With PBEsol, we obtain for the LaYAgCu (110) surface (space group No. 216) (5.1-Å-thick slab) a DOS within ~0.2 eV of E_F of 1.416 states/eV per atom.